Ti3TaFe2 [P4/mmm] by r2SCAN → electron occupation of the 3d subshell per titanium atom 2.9, occupied Ti 3d band center relative to the Fermi level -1.96 eV, electron occupation of the 5d subshell per tantalum atom 4.2, occupied Ta 5d band center relative to the Fermi level -1.79 eV, electron occupation of the 3d subshell per iron atom 7.0, occupied Fe 3d band center relative to the Fermi level -1.89 eV
Sc2SnS [R-3m] by r2SCAN → electron occupation of the 3p subshell per sulfur atom 4.7, occupied S 3p band center relative to the Fermi level -5.79 eV
Ca2Zn4InGe3 [P-4m2] by r2SCAN → electron occupation of the 3d subshell per zinc atom 10, occupied Zn 3d band center relative to the Fermi level -7.96 eV, electron occupation of the 5s subshell per indium atom 1.4, occupied In 5s band center relative to the Fermi level -5.82 eV, electron occupation of the 5p subshell per indium atom 2.8, occupied In 5p band center relative to the Fermi level -3.53 eV
La₂RhAgZn [P2₁/m, no. 11] by r2SCAN → electron occupation of the 5d subshell per lanthanum atom 2.2, occupied La 5d band center relative to the Fermi level -2.07 eV, electron occupation of the 4f subshell per lanthanum atom 0.2, occupied La 4f band center relative to the Fermi level -1.92 eV, electron occupation of the 4d subshell per rhodium atom 8.3, occupied Rh 4d band center relative to the Fermi level -2.68 eV